We ran HISS on Sc2Zn2MgO6 (#160) and found that its calculated min. direct gap is 5.168 eV.